1. amorphous Ga-Zn oxide (Ga:Zn = 2:1), Ga atom (bonded to 4 O at 1.82 to 1.87 Å) (the higher in coupling of 2 such), defect-free, quenched sample 1: LAK on r²SCAN geometries (remark: such values missed their lab check; a learned potential made the glass) quadrupole coupling C_Q of ⁷¹Ga 17.3 MHz
2. amorphous 1:3:6 indium-gallium-zinc oxide, Ga atom (bonded to 4 O; to 5 O without the defect; 3.63 Å from the defect) at an O vacancy holding two H (charge 0; as two H on metals; the missing O was bonded to 1 Ga and 3 Zn; nearest metals Zn at 2.0 Å, Zn at 2.1 Å, Ga at 2.6 Å, Zn at 2.8 Å and Zn at 3.3 Å): LAK on r²SCAN geometries (remark: such values missed their lab check; a learned potential made the glass; the sign means little, as η is near 1) quadrupole coupling C_Q of ⁷¹Ga 9.9 MHz
3. amorphous InGaZnO4 of low density (5.24 g/cm³), Ga atom (bonded to 4 O; 3.79 Å from the defect) at interstitial H (charge -1; as a hydroxyl; nearest metals Zn at 2.7 Å, In at 2.7 Å, Ga at 3.0 Å, Ga at 3.1 Å and In at 3.2 Å): LAK on r²SCAN geometries (remark: such values missed their lab check; a learned potential made the glass; metals trap two of the electrons, and in HSE06 such forms are almost never as stable as charge +1; includes a lasting rearrangement of the glass) quadrupole coupling C_Q of ⁷¹Ga 16.9 MHz
4. amorphous 1:3:2 indium-gallium-zinc oxide, Ga atom (bonded to 5 O; 3.72 Å from the defect) at interstitial H (charge -1; as a hydroxyl; nearest metals Ga at 2.4 Å, Zn at 2.5 Å, In at 3.1 Å, Ga at 3.4 Å and Zn at 3.7 Å): HSE06 on r²SCAN geometries (remark: such values missed their lab check; a learned potential made the glass; it may ionize in a larger cell; metals trap two of the electrons, and in HSE06 such forms are almost never as stable as charge +1) quadrupole coupling C_Q of ⁷¹Ga -20.0 MHz
5. amorphous 1:2:1 indium-gallium-zinc oxide, Ga atom (with a share of the trapped electrons; neighbours O at 1.87, 1.88 and 1.93 Å; nearest metal In at 2.56 Å; 4.06 Å from the defect) at interstitial H (charge -1; as a hydroxyl; nearest metals Zn at 2.3 Å, Ga at 2.4 Å, Zn at 2.9 Å, In at 2.9 Å and Ga at 3.0 Å): LAK on r²SCAN geometries (remark: such values missed their lab check; a learned potential made the glass; metals trap two of the electrons, and in HSE06 such forms are almost never as stable as charge +1; includes a lasting rearrangement of the glass) quadrupole coupling C_Q of ⁷¹Ga -19.6 MHz, field-gradient asymmetry η 0.81
6. amorphous 2:3:1 indium-gallium-zinc oxide, Ga atom (bonded to 4 O at 1.83 to 1.87 Å), defect-free, quenched sample 2: r2SCAN (remark: such values missed their lab check; a learned potential made the glass) quadrupole coupling C_Q of ⁷¹Ga 8.0 MHz, field-gradient asymmetry η 0.64
7. a-Ga2O3, Ga atom (bonded to 4 O; 2.48 Å from the defect) at interstitial H (charge -1; as a hydroxyl; nearest metals Ga at 2.5 Å, Ga at 2.5 Å, Ga at 2.8 Å, Ga at 3.0 Å and Ga at 3.0 Å): HSE06 on r²SCAN geometries (remark: such values missed their lab check; a learned potential made the glass; metals trap two of the electrons, and in HSE06 such forms are almost never as stable as charge +1; includes a lasting rearrangement of the glass) quadrupole coupling C_Q of ⁷¹Ga -12.3 MHz
8. amorphous 4:2:3 indium-gallium-zinc oxide, Ga atom (bonded to 4 O at 1.78 to 1.91 Å), defect-free, quenched sample 5: HSE06 on r²SCAN geometries (remark: such values missed their lab check; a learned potential made the glass; the sign means little, as η is near 1) quadrupole coupling C_Q of ⁷¹Ga -24.4 MHz